Calculated properties

* CoCu2Al2(110) slab (space group I4mm), 6.3 Å film: HISS total magnetic moment per atom 0.36 Bohr magnetons per atom
* magnesium selenite(100) slab (space group Pnma), 8.8 Å film: r2SCAN meta-GGA mean nearest-neighbour (NN) spacing 1.795 Å, distance between the top and bottom atomic planes of the slab 7.904 Å, shortest interatomic distance 1.710 Å
* AuCu2Zn (space group F222): DFT (PBEsol) incompressibility 156 GPa
* MgCu2In, (110)-oriented film, about 11 Å thick: HSE06 hybrid DFT computed electronic band gap 0.00 eV